ScPtIn4 (Cmcm) by r2SCAN -> formation energy from the elements -0.5 eV per atom